r²SCAN+rVV10 gives the (001) surface of Co4CuSe8 (F-43m) (9.8 Å film) a DOS within ~0.2 eV of EF of 0.600 states/eV per atom.